Li3TiF6 [C2/c] was studied in r2SCAN+U, where its absolute difference between majority- and minority-spin VBM energies equals 4.40 eV and its onset of opposite-spin states above the bottom of the conduction band equals 0.68 eV. Within r2SCAN, Sc6Mg5Ga [Cmmm] is found to have a magnetization M of 0.1 μ_B/atom. Within r2SCAN, Nb$_{2}$NiSn [P4/mmm] is found to have a partial DOS of Nb 4d states at E$_{F}$ per eV and Nb atom of 0.93, a partial DOS of Ni 3d states at E$_{F}$ per eV and Ni atom of 0.90, a partial DOS of Sn 5s states at E$_{F}$ per eV and Sn atom of 0.008 and a partial DOS of Sn 5p states at E$_{F}$ per eV and Sn atom of 0.18. CaTi(SO$_{4}$)$_{3}$ [R3c] was studied in r2SCAN, where its C11 equals 89.3 GPa, its C12 equals 32.7 GPa, its C13 equals 65.1 GPa, its C33 equals 88.7 GPa, its C44 equals 52.7 GPa and its C14 equals -20.3 GPa. Co$_{5}$Al$_{2}$GeB$_{2}$ [P4/mbm] was studied in r2SCAN, where its ΔH$_{f}$ equals -0.3 eV per atom. Within r2SCAN, MnRh$_{4}$Zn$_{3}$ [Pmmm] is found to have an absorption cross section per unit volume of a small sphere in water from 400 to 700 nm of 16 μm²/μm³ and an absorption cross section per unit volume of a small sphere in water from 700 to 1350 nm of 6.2 μm²/μm³. Within r2SCAN+rVV10, IrTe$_{6}$Br$_{3}$ [R$\bar{3}$c] is found to have an energy above the hull (EAH) of 0.0 meV per atom, an atomization energy per atom of 3.03 eV per atom, a crystal density of 6.42 g/cm^3 and a DFT+SOC formation energy of -0.304 eV per atom. YNi$_{4}$P$_{3}$ [P4/mmm] was studied in r2SCAN, where its shear modulus μ equals 80.3 GPa, its Young's modulus E equals 208 GPa, its Poisson coefficient equals 0.29, its crystal density equals 6.61 g/cm^3, its incompressibility K equals 167 GPa and its universal elastic anisotropy index equals 0.18. ordered K$_{0.5}$Na$_{0.5}$AlH$_{4}$ [R$\bar{3}$m] was studied in r2SCAN, where its m*$_{DOS}$ (electrons) equals 0.61 m0, its effective density of states in the conduction band at 300 K equals 1.2e+19 cm⁻³, its energy separation between the two lowest conduction bands equals 0.33 eV, its m$_{h}$ equals 1.7 m0, its valence-band density-of-states effective mass equals 6.0 m0 and its VB effective density of states at 300 K equals 3.7e+20 cm⁻³. La3Ir2Si4 [C2/m] was studied in r2SCAN, where its CIE 1976 lightness equals 71, its a* (CIELAB colour) equals 2, its CIELAB yellow-blue coordinate b* equals -3 and its chroma in the CIE L*a*b* colour space equals 4. Within r2SCAN, CaCoPdSi$_{2}$ [I$\bar{4}$m2] is found to have a ρλ figure of merit along the worst transport axis of 19.0 ×10⁻¹⁶ Ω m². Within r2SCAN, AgH$_{3}$C$_{5}$O$_{3}$S [P$\bar{1}$] is found to have a shear modulus μ of 8.8 GPa, a Young's modulus E of 23.2 GPa, a Poisson coefficient of 0.31, a crystal density of 2.90 g/cm^3, an incompressibility K of 15.2 GPa and a universal elastic anisotropy index of 3.9. AgPbMn$_{2}$Cl$_{8}$ [P$\bar{1}$] was studied in r2SCAN+U+rVV10, where its shortest Mn–Cl bond length equals 2.46 Å, its shortest Ag–Cl bond length equals 2.60 Å and its shortest Pb–Cl bond length equals 2.82 Å. KCr$_{2}$SnO$_{8}$ [P1] was studied in r2SCAN+U, where its m$_{e}$* equals 12.00 m0. gamma-BaAlF$_{5}$ [P2$_{1}$] was studied in r2SCAN, where its mean atoms-in-molecules (AIM) basin volume for Ba equals 23.7 Å^3, its mean atoms-in-molecules (AIM) basin volume for Al equals 3.0 Å^3 and its mean atoms-in-molecules (AIM) basin volume for F equals 13.4 Å^3. Within r2SCAN+rVV10, La$_{4}$ZnTe$_{3}$ [Cmmm] is found to have an absorptive part of the interband relative permittivity at 0.5 eV of 44, an absorptive part of the interband relative permittivity at 0.75 eV of 32, an absorptive part of the interband relative permittivity at 1 eV of 25, an absorptive part of the interband relative permittivity at 1.25 eV of 17, an absorptive part of the interband relative permittivity at 1.5 eV of 10 and an absorptive part of the interband relative permittivity at 2 eV of 4.9.